compound	symmetry	case	functional	remark	DOS within ~0.4 eV of E_F [states/eV per atom]
Co1 Hf1 Ni1 Si2	I-4m2	neutral Ni-on-Si antisite defect, 25-atom cell	PBEsol	-	0.679
Au3Ag	R-3m	-	LDA	doubtful	0.353